CuGa3In2O6 (C2/m) was studied in HSE06, where its density of states within about 0.4 eV of the Fermi level equals 0.161 states/eV per atom.

Within r2SCAN+rVV10, Co2PdPt5 (I4/mmm) is found to have a density of states within about 0.4 eV of the Fermi level of 0.807 states/eV per atom, a spin polarisation near the Fermi level of -22.59 % and a largest spin moment on one atom of 2.267 μB.

Within r2SCAN, Co9Ta2Ti (P-3m1) (under biaxial strain of +3% in the (0001) plane) is found to have a density of states within about 0.4 eV of the Fermi level of 0.988 states/eV per atom, an energy relative to the unstrained cell of 33.87 meV/atom and a mean in-plane stress, positive in tension of 14.65 GPa.

Within rev-vdW-DF2, ordered Ta1.5Nb0.5Ru (Amm2) is found to have a density of states within about 0.4 eV of the Fermi level of 0.848 states/eV per atom.